Calculated properties

Task: estimate the r2SCAN result for Re2P (space group Pnma).
Answer: R(450 nm) 50 %, R(550 nm) 53 %, R(633 nm) 52 % and R(650 nm) 52 %

Task: estimate the r2SCAN result for Ti2RhPtAl2 (space group P-6m2).
Answer: ħω_p (intraband, unscreened) 3.58 eV, minimum unscreened plasma energy over polarizations 3.45 eV, lowest-energy plasmon 17.69 eV, plasmonic quality factor −ε_1/ε_2 at 633 nm 0.26, opaque-surface solar absorptance α_sol 38 % and VLT (10 nm film) 24 %

Task: estimate the r2SCAN+rVV10 result for C22H24N2O18 (space group P-1).
Answer: electron density-of-states effective mass 6.6 m_0, conduction-band effective DOS at 300 K 4.2e+20 cm^-3, gap to the next-higher conduction band 0.19 eV, effective mass of holes 48 m_0, hole density-of-states effective mass 18 m_0 and 300 K effective density of valence-band states N_V 1.9e+21 cm^-3

Task: estimate the r2SCAN result for Pd14GaGe (space group Amm2).
Answer: unsigned quadrupole coupling constant (QCC) of Ge 29.4 MHz and position of the highest-frequency peak in the germanium NQR spectrum 4.90 MHz